MoNb2Sb (space group Ama2, orthorhombic), Mössbauer signal from 121Sb nuclei by r2SCAN → Sb IS vs. InSb 3.51 mm/s, Sb quadrupole coupling constant 1.16 mm/s, electric field gradient (EFG) Vzz at antimony nuclei -2.64 ×10²¹ V/m², Sb quadrupolar asymmetry parameter ηQ 0.35
Ni9SbAs2 (space group P4/mmm, tetragonal), Mössbauer signal from 121Sb nuclei by r2SCAN → Sb IS vs. InSb 2.96 mm/s, Sb quadrupole coupling constant -0.72 mm/s, electric field gradient (EFG) Vzz at antimony nuclei 1.65 ×10²¹ V/m², Sb quadrupolar asymmetry parameter ηQ 0.00
AuK5Sb2 (space group R-3m, rhombohedral), Mössbauer signal from 121Sb nuclei by r2SCAN+rVV10 → Sb IS vs. InSb 1.08 mm/s, Sb quadrupole coupling constant -5.18 mm/s, electric field gradient (EFG) Vzz at antimony nuclei 11.8 ×10²¹ V/m², Sb quadrupolar asymmetry parameter ηQ 0.00
Rb8Sb2S (space group Immm, orthorhombic), Mössbauer signal from 121Sb nuclei by r2SCAN+rVV10 → Sb IS vs. InSb 1.03 mm/s, Sb quadrupole coupling constant 2.62 mm/s, electric field gradient (EFG) Vzz at antimony nuclei -5.98 ×10²¹ V/m², Sb quadrupolar asymmetry parameter ηQ 0.53
Zr6Sb2As (space group Amm2, orthorhombic), Mössbauer signal from 121Sb nuclei by r2SCAN → Sb IS vs. InSb 2.30 mm/s, Sb quadrupole coupling constant -1.07 mm/s, electric field gradient (EFG) Vzz at antimony nuclei 2.43 ×10²¹ V/m², Sb quadrupolar asymmetry parameter ηQ 0.24
ZnSnSb2 (space group I-42d), 121Sb Mössbauer spectrum by r2SCAN+rVV10 → Sb IS vs. InSb 0.06 mm/s, Sb quadrupole coupling constant 11.43 mm/s, electric field gradient (EFG) Vzz at antimony nuclei -26.1 ×10²¹ V/m², Sb quadrupolar asymmetry parameter ηQ 0.60
MnSbF4 (space group I41/amd, tetragonal), Mössbauer signal from 121Sb nuclei by r2SCAN → Sb IS vs. InSb -9.16 mm/s, Sb quadrupole coupling constant 30.86 mm/s, electric field gradient (EFG) Vzz at antimony nuclei -70.4 ×10²¹ V/m², Sb quadrupolar asymmetry parameter ηQ 0.00
Pd8V2Sb (space group C2/m, monoclinic), Mössbauer signal from 121Sb nuclei by r2SCAN → Sb IS vs. InSb 1.11 mm/s, Sb quadrupole coupling constant 4.02 mm/s, electric field gradient (EFG) Vzz at antimony nuclei -9.16 ×10²¹ V/m², Sb quadrupolar asymmetry parameter ηQ 0.81
Gd4Sb3 (space group I-43d, cubic), Mössbauer signal from 121Sb nuclei by r2SCAN+rVV10 → Sb IS vs. InSb 1.61 mm/s, Sb quadrupole coupling constant -2.95 mm/s, electric field gradient (EFG) Vzz at antimony nuclei 6.72 ×10²¹ V/m², Sb quadrupolar asymmetry parameter ηQ 0.00
HoZrSb (space group I4/mmm), 121Sb Mössbauer spectrum by r2SCAN+rVV10 → Sb IS vs. InSb 2.15 mm/s, Sb quadrupole coupling constant -0.90 mm/s, electric field gradient (EFG) Vzz at antimony nuclei 2.05 ×10²¹ V/m², Sb quadrupolar asymmetry parameter ηQ 0.00
BiHf2Sb (space group P4mm, tetragonal), Mössbauer signal from 121Sb nuclei by r2SCAN → Sb IS vs. InSb 0.27 mm/s, Sb quadrupole coupling constant -2.64 mm/s, electric field gradient (EFG) Vzz at antimony nuclei 6.01 ×10²¹ V/m², Sb quadrupolar asymmetry parameter ηQ 0.00
Au5Sb (space group P4/mmm, tetragonal), Mössbauer signal from 121Sb nuclei by r2SCAN → Sb IS vs. InSb -3.93 mm/s, Sb quadrupole coupling constant 3.25 mm/s, electric field gradient (EFG) Vzz at antimony nuclei -7.41 ×10²¹ V/m², Sb quadrupolar asymmetry parameter ηQ 0.00
Sc3SbN2 (space group P63/mmc), 121Sb Mössbauer spectrum by r2SCAN → Sb IS vs. InSb -0.27 mm/s, Sb quadrupole coupling constant 12.33 mm/s, electric field gradient (EFG) Vzz at antimony nuclei -28.1 ×10²¹ V/m², Sb quadrupolar asymmetry parameter ηQ 0.00
rhombohedral antimony(III) selenide, Mössbauer signal from 121Sb nuclei by r2SCAN+rVV10 → Sb IS vs. InSb -7.25 mm/s, Sb quadrupole coupling constant 0.39 mm/s, electric field gradient (EFG) Vzz at antimony nuclei -0.90 ×10²¹ V/m², Sb quadrupolar asymmetry parameter ηQ 0.00
Pd8Ti2Sb (space group C2/m, monoclinic), Mössbauer signal from 121Sb nuclei by r2SCAN → Sb IS vs. InSb 0.93 mm/s, Sb quadrupole coupling constant 4.23 mm/s, electric field gradient (EFG) Vzz at antimony nuclei -9.65 ×10²¹ V/m², Sb quadrupolar asymmetry parameter ηQ 0.73
MnNa4SbO6 (space group P1, triclinic), Mössbauer signal from 121Sb nuclei by r2SCAN → Sb IS vs. InSb 7.36 mm/s, Sb quadrupole coupling constant -2.99 mm/s, electric field gradient (EFG) Vzz at antimony nuclei 6.82 ×10²¹ V/m², Sb quadrupolar asymmetry parameter ηQ 0.30
Ag2MgSb (space group P4/mmm, tetragonal), Mössbauer signal from 121Sb nuclei by r2SCAN → Sb IS vs. InSb -0.62 mm/s, Sb quadrupole coupling constant -7.91 mm/s, electric field gradient (EFG) Vzz at antimony nuclei 18.0 ×10²¹ V/m², Sb quadrupolar asymmetry parameter ηQ 0.00
SrAu6InSb2 (space group Cmcm), 121Sb Mössbauer spectrum by r2SCAN → Sb IS vs. InSb -1.20 mm/s, Sb quadrupole coupling constant 4.34 mm/s, electric field gradient (EFG) Vzz at antimony nuclei -9.91 ×10²¹ V/m², Sb quadrupolar asymmetry parameter ηQ 0.23
NiTi2Sb (space group P21/m, monoclinic), Mössbauer signal from 121Sb nuclei by r2SCAN → Sb IS vs. InSb 2.10 mm/s, Sb quadrupole coupling constant -0.97 mm/s, electric field gradient (EFG) Vzz at antimony nuclei 2.22 ×10²¹ V/m², Sb quadrupolar asymmetry parameter ηQ 0.94
SbSeF (space group P3m1, trigonal), Mössbauer signal from 121Sb nuclei by r2SCAN+rVV10 → Sb IS vs. InSb -8.50 mm/s, Sb quadrupole coupling constant 6.51 mm/s, electric field gradient (EFG) Vzz at antimony nuclei -14.8 ×10²¹ V/m², Sb quadrupolar asymmetry parameter ηQ 0.00
Cu2EuBaSb2 (space group P-3m1, trigonal), Mössbauer signal from 121Sb nuclei by r2SCAN+rVV10 → Sb IS vs. InSb 1.88 mm/s, Sb quadrupole coupling constant 3.80 mm/s, electric field gradient (EFG) Vzz at antimony nuclei -8.67 ×10²¹ V/m², Sb quadrupolar asymmetry parameter ηQ 0.00
Ba2BiSbS5 (space group Cmc21), 121Sb Mössbauer spectrum by r2SCAN+rVV10 → Sb IS vs. InSb -7.22 mm/s, Sb quadrupole coupling constant 2.99 mm/s, electric field gradient (EFG) Vzz at antimony nuclei -6.83 ×10²¹ V/m², Sb quadrupolar asymmetry parameter ηQ 0.89
MnCu2SbO4 (space group P-3m1, trigonal), Mössbauer signal from 121Sb nuclei by r2SCAN → Sb IS vs. InSb -11.60 mm/s, Sb quadrupole coupling constant -2.10 mm/s, electric field gradient (EFG) Vzz at antimony nuclei 4.80 ×10²¹ V/m², Sb quadrupolar asymmetry parameter ηQ 0.00
ZnSr2SbO6 (space group I4/m, tetragonal), Mössbauer signal from 121Sb nuclei by r2SCAN → Sb IS vs. InSb 8.16 mm/s, Sb quadrupole coupling constant -0.18 mm/s, electric field gradient (EFG) Vzz at antimony nuclei 0.41 ×10²¹ V/m², Sb quadrupolar asymmetry parameter ηQ 0.00